Simulation summary

According to HSE, Co1 Hf2 V3 (R-3m) (ε_[11-20] = +1%, uniaxial) has a lowest Γ-point phonon frequency excluding acoustic modes (imaginary reported as negative) of 31.47 cm⁻¹. According to SevenNet-0+D3(BJ) (machine-learned potential), Au1 K1 O2 (C2/m) has a Hill shear modulus of 17.22 GPa, an E_VRH of 45.98 GPa, an isotropic Poisson ratio (VRH) of 0.335, a polycrystalline longitudinal sound velocity of 3.269 km/s, a v_t (polycrystal) of 1.627 km/s and a θ_D from elastic constants of 210.9 K. According to HSE06+D3(BJ), S2 Se3 Te1 V3 (Cm) has an enthalpy of formation of -0.87 eV atom⁻¹. According to MS-B86bl, SnNb4Ge5 (R3m) has a near-Fermi-level density of states (DOS, window half-width ≈ 0.2 eV) of 0.816 states/eV per atom. At the r²SCAN+D3(BJ)-ATM level, Ba1 Cu1 Zn1 (P-6m2) shows an enthalpy of formation of -0.07 eV atom⁻¹. At the SCAN level, ZrTaTi2 (Fm-3m) shows an enthalpy of formation of 0.13 eV atom⁻¹. According to MACE-MPA-0 (machine-learned potential), Cu2SnGeTe4 (Fmm2) (on the lattice of Na2SnGeTe4) has a lowest Γ-point phonon frequency excluding acoustic modes (imaginary reported as negative) of -78.68 cm⁻¹. At the LDA level, Au1 Ba2 Cu1 (P63/mmc) (ε_[1-100] = -1.5%, uniaxial) (remark: doubtful: this method may have relaxed the cell to another structure than the given one) shows a mean atomic volume of 33.8 A^3/atom. At the HSE12s level, ordered SnS1.5Te0.5 (P3m1) shows a near-Fermi-level density of states (DOS, window half-width ≈ 0.2 eV) of 0.206 states/eV per atom. According to GGA-PBEsol, AlNbO4 (F-43m) has a mean atomic volume of 23.7 A^3/atom. According to r²SCAN, RbAgMgCl4 (I4mm) (on the lattice of RbKMgCl4) has a calculated bandgap of 3.17 eV. In experiments on Ga0.75Al0.25N (alloy), the optical gap is 4.2 eV (film, nanostructure, 10 K, approximate absorption edge, waveguide layer in GaN quantum dot heterostructure, photoluminescence excitation). At the DD-RSH-CAM level, ordered Ga0.75Al0.25N (I-42m) ((001) biaxial strain, ε = +1.2%) shows a calculated bandgap of 3.95 eV. According to PET-OMat-S+D3(BJ) (machine-learned potential), Os1 P4 Si4 (P1) (ε_[010] = +3%, uniaxial) has a mean atomic volume of 16.8 A^3/atom. According to GGA-PBEsol, Al2O3 (Pnnm) has a lowest Γ-point phonon frequency excluding acoustic modes (imaginary reported as negative) of 52.85 cm⁻¹. At the PET-OMAD-S (machine-learned potential) level, SrRh2Sn2 (I4/mmm) (remark: without LO-TO splitting) shows an ω_max(Γ) of 227 cm⁻¹. At the r²SCAN level, B1 CdO shows a Hill shear modulus of 53.90 GPa, an E_VRH of 144.4 GPa, a single-crystal elastic constant C11 of 226.5 GPa, a single-crystal elastic constant C12 of 111.7 GPa, a single-crystal elastic constant C44 of 51.67 GPa and an isotropic Poisson ratio (VRH) of 0.340. According to LDA, La6Sb2AsTe3 (C2/m) has a mean atomic volume of 31.8 A^3/atom. According to PBEsol+DMFT, MoH (P63/mmc) has a largest long-lived d-shell local moment in the paramagnetic state of 0.068 μB, a max. instantaneous d moment of 1.760 μB and a quasiparticle mass renormalization of 1.123. According to r²SCAN+D4, Cd1 Se1 Te4 Zn4 (R3m) ((10-10) biaxial strain, ε = +1.2%) has a strain energy E_s of 2.272 meV/atom and a mean in-plane stress (negative in compression) of 1.067 GPa. At the GGA-PBEsol level, Ru6 Ta1 W1 (P4/mmm) (remark: without LO-TO splitting) shows an ω_max(Γ) of 208 cm⁻¹. At the HSE level, F6 Ni1 Pt1 (R-3) ((10-10) biaxial strain, ε = +1.5%) shows a lowest Γ-point phonon frequency excluding acoustic modes (imaginary reported as negative) of 125.4 cm⁻¹. According to HSE, Hf1 Pb1 Pd1 (F-43m) has a calculated direct band gap of 1.680 eV. According to LDA, Ba2 Ge1 O4 (I4/mmm) (ε_[001] = +2%, uniaxial) has a lowest Γ-point phonon frequency excluding acoustic modes (imaginary reported as negative) of 105.5 cm⁻¹. At the AM05 level, Al3 Pd1 Zr2 (R-3m) shows a mean atomic volume of 17.0 A^3/atom. At the r²SCAN level, Co6 Ni1 Pt2 Ti3 (C2/m) (remark: doubtful) shows a mean atomic volume of 12.5 A^3/atom. According to LAK, Br5 Cs4 Ga1 (I4) (remark: doubtful: it includes the strain energy of another functional's geometry) has an enthalpy of formation of -1.86 eV atom⁻¹. At the HSE03 level, PtAu (R-3m) shows a near-Fermi-level density of states (DOS, window half-width ≈ 0.2 eV) of 0.375 states/eV per atom and an avg. Fermi velocity v_F of 9.670 10⁵ m/s. According to GGA-PBEsol, In3AlN3Sb (Pmm2) has a near-Fermi-level density of states (DOS, window half-width ≈ 0.2 eV) of 0.155 states/eV per atom, a Hill shear modulus of 34.75 GPa, an E_VRH of 93.46 GPa, an isotropic Poisson ratio (VRH) of 0.345, a polycrystalline longitudinal sound velocity of 4.849 km/s and a v_t (polycrystal) of 2.359 km/s. At the LDA level, AgCuZnSiTe2Se2 (P1) shows a mean atomic volume of 24.2 A^3/atom. At the HSE level, ZrNbAl (P63/mmc) shows a single-crystal elastic constant C33 of 307.6 GPa, a single-crystal elastic constant C44 of 62.91 GPa, an isotropic Poisson ratio (VRH) of 0.270, a polycrystalline longitudinal sound velocity of 6.168 km/s, a v_t (polycrystal) of 3.460 km/s and a θ_D from elastic constants of 432.8 K. According to HSE, Rh2 Ru7 (P-31m) has a calculated bandgap of 0.00 eV. According to HSE, Pd3Si (Pm-3m) has a calculated bandgap of 0.00 eV.